Calculated properties

1. YPdGa2 (space group Cmcm): r2SCAN, from the optical spectrum plasma energy of the free electrons 4.40 eV
2. ThHg2 (space group P63/mmc): isotropic Eliashberg theory in PBEsol superconducting temperature by isotropic Eliashberg theory 0.0 K